{"compound": "interstitial H in amorphous InGaZnO4 (cooled at 3 K/ps)", "system": "charge +1, as a hydroxyl whose O is bonded to Ga at 1.89 Å, Zn at 2.03 Å, Zn at 2.13 Å, with the next O 1.54 Å from H", "method": "DFT-r2SCAN", "remark": "a learned potential made the glass; this method's wavenumbers just missed their lab check", "harmonic O-H stretch wavenumber [cm-1]": 2668, "O-H bond length [Å]": 1.018, "Bader charge of H [e]": 0.61}
{"compound": "hydroxylated α-cristobalite SiO₂(101) with 4.9 single silanols per nm²", "system": "reaction O-H* + SiMe3Cl + NMe3 → O-SiMe3* + NMe3·HCl (first ligand exchange), 1.63 nm² cell", "method": "RPBE//r2SCAN+rVV10", "remark": "r2SCAN+rVV10 missed its lab check on barriers; a lower path may exist; the relay never takes the proton", "activation barrier (from the adsorbed state) [eV]": 1.33, "transition-state energy (relative to the separated reactants) [eV]": 1.14, "reverse barrier (from the adsorbed products) [eV]": 0.94}